LDA run on BaIn2Ir4Sn4 (space group I-42m), (001) surface, 9.6 Å thick film finished: calculated band gap E_g = 0.00 eV
r2SCAN run on Zr3Se4 (space group C2/m), (001) surface, 11.8 Å thick film finished: calculated band gap E_g = 0.00 eV